Simulation summary

crystal & space group & system & method & result \\
\hline
Cu2HgSiSe2.5S1.5 & Pmn21 & random alloy & r2SCAN & mean nearest neighbour distances (Cu–Se) 2.42 Å; mean nearest neighbour distances (Cu–S) 2.29 Å; mean nearest neighbour distances (Hg–Se) 2.67 Å; mean nearest neighbour distances (Hg–S) 2.62 Å; mean nearest neighbour distances (Si–Se) 2.30 Å; mean nearest neighbour distances (Si–S) 2.16 Å \\
Ga$_{0.033}$B$_{0.967}$P & P6$_{3}$mc, No. 186 & disordered solid solution & r2SCAN & mean nearest neighbour distances (B–P) 1.97 Å; mean nearest neighbour distances (Ga–P) 2.21 Å \\
Nb$_{0.75}$Zr$_{2.25}$Zn$_{3}$N & Fd-3m, No. 227 & disordered solid solution & r2SCAN & mean nearest neighbour distances (Zr–N) 2.25 Å; mean nearest neighbour distances (Nb–N) 2.19 Å \\
Sr$_{3}$V$_{1.25}$Ti$_{0.75}$O$_{7}$ & I4/mmm, No. 139 & disordered solid solution & r2SCAN+U & mean nearest neighbour distances (V–O) 1.94 Å; mean nearest neighbour distances (Ti–O) 1.96 Å \\
Hf$_{0.375}$Ti$_{0.625}$O$_{2}$ & Pbca, No. 61 & disordered solid solution & r2SCAN & mean nearest neighbour distances (Ti–O) 1.98 Å; mean nearest neighbour distances (Hf–O) 2.07 Å \\
Hf$_{3}$Ge$_{1.5}$Si$_{0.5}$ & P4/mbm, No. 127 & disordered solid solution & r2SCAN & mean nearest neighbour distances (Hf–Ge) 2.80 Å; mean nearest neighbour distances (Hf–Si) 2.78 Å; mean nearest neighbour distances (Ge–Ge) 2.61 Å; mean nearest neighbour distances (Ge–Si) 2.55 Å; mean nearest neighbour distances (Si–Si) 2.50 Å \\
Nb0.722V0.278Si2 & P6222 & random alloy & r2SCAN & mean nearest neighbour distances (Nb–Si) 2.69 Å; mean nearest neighbour distances (V–Si) 2.63 Å \\
Ta$_{0.033}$Si$_{0.967}$C & F-43m, No. 216 & disordered solid solution & r2SCAN & mean nearest neighbour distances (Si–C) 1.89 Å; mean nearest neighbour distances (Ta–C) 2.03 Å \\
Ta1.75Ru0.25O5 & C2/c & random alloy & r2SCAN & mean nearest neighbour distances (Ta–O) 2.00 Å; mean nearest neighbour distances (Ru–O) 1.96 Å \\
Sc$_{2}$Te$_{1.5}$S$_{1.5}$ & Fddd, No. 70 & disordered solid solution & r2SCAN+rVV10 & mean nearest neighbour distances (Sc–Te) 2.88 Å; mean nearest neighbour distances (Sc–S) 2.62 Å \\
V0.25Nb0.75Pt2 & Immm & random alloy & r2SCAN & mean nearest neighbour distances (V–V) 2.65 Å; mean nearest neighbour distances (V–Nb) 2.75 Å; mean nearest neighbour distances (V–Pt) 2.78 Å; mean nearest neighbour distances (Nb–Nb) 2.84 Å; mean nearest neighbour distances (Nb–Pt) 2.80 Å \\
AgAlTeS & I-42d, No. 122 & disordered solid solution & r2SCAN+rVV10 & mean nearest neighbour distances (Ag–Te) 2.78 Å; mean nearest neighbour distances (Ag–S) 2.60 Å; mean nearest neighbour distances (Al–Te) 2.60 Å; mean nearest neighbour distances (Al–S) 2.28 Å \\
Pt0.633Ag0.367S & P42/mmc & random alloy & r2SCAN & mean nearest neighbour distances (Pt–S) 2.33 Å; mean nearest neighbour distances (Ag–S) 2.48 Å \\
RuZr$_{0.5}$Si$_{0.5}$ & Pm-3m, No. 221 & disordered solid solution & r2SCAN & mean nearest neighbour distances (Ru–Si) 2.64 Å; mean nearest neighbour distances (Ru–Zr) 2.73 Å \\
MoSe$_{1.771}$S$_{0.229}$ & R3m, No. 160 & disordered solid solution & r2SCAN+rVV10 & mean nearest neighbour distances (Mo–S) 2.41 Å; mean nearest neighbour distances (Mo–Se) 2.53 Å \\
YTa$_{0.75}$Nb$_{0.25}$O$_{4}$ & C2/c, No. 15 & disordered solid solution & r2SCAN & mean nearest neighbour distances (Nb–O) 1.89 Å; mean nearest neighbour distances (Ta–O) 1.90 Å \\